| crystal | symmetry | system | theory | remark | result |
|---|---|---|---|---|---|
| aqueous-phase scission of the Si-O linkage by H3PO4 in the Si(CH3)(OH)2-OSiH3 cluster representing a low-κ SiCOH dielectric | - | microsolvated by 4 extra waters, 1 mol/L etchant, associative route | ωB97M-V/SMD//B3LYP-D4 | this method missed its lab check | ΔG of the reactant complex vs. separated reactants (25 °C) 21.5 kJ mol⁻¹; free energy of the Si–O bond-forming transition state TS1 relative to the isolated reactants at 25 °C 74.5 kJ mol⁻¹; relative Gibbs energy of the intermediate adduct (25 °C, separated reactants taken as zero) 70.7 kJ mol⁻¹; ΔG_TS2 (Si-O breaking + H transfer, T = 25 °C, relative to the free reactants) 82.2 kJ mol⁻¹; relative Gibbs energy of the post-reaction complex (25 °C, separated reactants as zero) 24.1 kJ mol⁻¹ |
| α-quartz silica | P3221 | defect pair of a boron atom occupying a silicon lattice site and a sulfur atom occupying an oxygen lattice site, charge 0, spin 1/2, about C1 symmetry, nucleus: O with 2 Si at 1.61 to 1.62 Å, 2.93 Å from the atom with the most spin | DD-PBE0 on HSE06 geometries | - | ¹⁷O A_iso -9.12 MHz; ¹⁷O anisotropic HFCC A_aniso (A∥ = A_iso + 2A_aniso) -4.06 MHz; C_Q(¹⁷O) -5.13 MHz; local spin population from Voronoi analysis 0.024 electrons |
| interstitial O near the interface of HfO2/SiO2 on Si(110) | - | 3.5 Å into the amorphous HfO2 from interface 3, the second interface of SiO2 with HfO2, bonded to 1 Hf + 1 Si at charge 0, bonded to 2 Hf + 1 Si at charge -2, Fermi level at the VBM of Si, against O2 molecules | HSE06 | one site in one model; its depth differs with its charge; not checked against measurements | E_form(q = -2) 0.51 eV |
| cubic gallium arsenide | - | defect pair of a silicon atom occupying an arsenic lattice site and the arsenic vacancy, overall spin moment 1 μB when the defect charge is -1, 0 μB when it is -2, metastable arrangement when it is -1 | r2SCAN | one charge is never the lowest (negative U); the pair isn't bound at some charges; one vibration describes it poorly; the carrier changes its orbital on the way; such barriers missed their lab check, and real ones can be far lower | E_b,n (classical, CC diagram, q = -1 before capture) 0.22 eV; electron capture barrier from Marcus theory (initial charge state -1) 0.06 eV; Marcus barrier for hole capture in charge state -2 0.05 eV |
| amorphous In-Zn-O with In:Zn = 1:2 | - | In atom (with a share of the trapped electrons; neighbours O at 2.06, 2.09 and 2.31 Å; nearest metal Zn at 2.56 Å; 3.11 Å from the defect) at interstitial H (charge -1; as a hydroxyl; nearest metals Zn at 2.5 Å, Zn at 2.7 Å, In at 2.8 Å, Zn at 2.8 Å and In at 3.1 Å) | LAK on r²SCAN geometries | such values missed their lab check, which had only other elements; a learned potential made the glass; it may ionize in a larger cell; metals trap two of the electrons, and in HSE06 such forms are almost never as stable as charge +1; includes a lasting rearrangement of the glass | nuclear quadrupole interaction constant C_Q(¹¹⁵In) -428 MHz; EFG asymmetry parameter η 0.65 |
| pseudomorphic Si0.5Ge0.5 on Si(001) | - | Si atom (bonded to 4 Si at 2.35 to 2.63 Å; 2.1 Å from the defect's centre; 1.0 Å into the Si0.5Ge0.5 from the interface) at a Si vacancy (charge -2; 2.1 Å into the Si0.5Ge0.5 from the interface) in a stack | HSE06 ΔSCF | atoms' shifts narrowly missed their lab check; one small model of the interface; the frozen core made Si's shifts 12% too large in test molecules | Si 2p core-level shift (CLS) referenced to the same atom in the defect-free cell -0.76 eV |
| monoclinic hafnia | P21/c | defect pair of a strontium atom occupying a hafnium lattice site and the copper interstitial, charge 0, spin 1/2, about C1 symmetry, nucleus: Hf with 7 O at 2.04 to 2.24 Å and 1 Cu at 2.55 Å, 2.55 Å from the atom with the most spin | r²SCAN on HSE06 geometries | - | local spin population from Voronoi analysis -0.006 electrons |
| gaseous MnCp(C2Me2)(CO) | - | name: (2-butyne)(carbonyl)(cyclopentadienyl)manganese | G0W0@ωB97X-D3(BJ)//ωB97X-D3(BJ) | not checked against measurements; a ground state's spin is unsure | negative of the energy of occupied level 1 relative to vacuum, counted from the highest, degenerate levels grouped 6.5 eV; negative of the energy of occupied level 2 relative to vacuum, counted from the highest, degenerate levels grouped 6.6 eV; negative of the energy of occupied level 3 relative to vacuum, counted from the highest, degenerate levels grouped 7.7 eV; negative of the energy of occupied level 4 relative to vacuum, counted from the highest, degenerate levels grouped 7.9 eV; negative of the energy of occupied level 5 relative to vacuum, counted from the highest, degenerate levels grouped 8.1 eV; negative of the energy of occupied level 6 relative to vacuum, counted from the highest, degenerate levels grouped 8.9 eV |
| gas-phase abstraction Cu(P(CH3)3)(acac) + Cl → Cu(CH3C(O)CHC(CH2)O)(P(CH3)3) + HCl | - | acac: acetylacetonate | ωB97X-D3(BJ) | - | entropy of activation at 298 K and 1 bar (doublet pathway, from separated reactants) -118.0 J/(mol K); vibrational zero-point component of Δ‡H on the doublet PES referenced to the separated reactants -18.1 kJ mol⁻¹ |
| AlI3 on the Al-terminated (10-11) surface of Ni2Al3 | - | - | RPBE//rev-vdW-DF2 | the same calculation in rev-vdW-DF2 missed its lab check on binding energies; some starts fell apart, so it may be short-lived | harmonic Gibbs free energy of adsorption at 10 Pa and 200 °C -0.62 eV; harmonic Gibbs free energy of adsorption at 10 Pa and 300 °C -0.35 eV; harmonic Gibbs free energy of adsorption at 10 Pa and 400 °C -0.09 eV |
| elementary step SiHCl3* → SiHCl2* + Cl* on NiSi(111) (Ni/Si termination, CH2CHCH2 precoverage 1.7 nm⁻²) | - | surface cell area 1.16 nm² | rev-vdW-DF2 | the saddle is mainly another motion than the bond's breaking | length of the breaking Si-Cl bond in the transition state 2.07 Å; magnitude of the imaginary frequency at the transition state in the rigid-slab approximation 91 cm⁻¹; q_ads(TS), net Bader charge -0.13 e; zero-point energy correction to the forward activation energy -0.03 eV |
| AlN:Zr with compensating cation vacancies, layered hexagonal with the layers fixed flat, cation-site fractions 6.25% Zr and 2.08% vacant | - | epitaxially strained to the (0001) plane of the wurtzite phase at 0% biaxial strain, single Al44Zr3N48 SQS | r²SCAN+rVV10 | - | cell volume divided by the number of cation sites 19.06 Å3; lattice parameter ratio c/a 1.410; in-plane film stress, averaged over the two in-plane directions (tensile > 0) -28.5 GPa |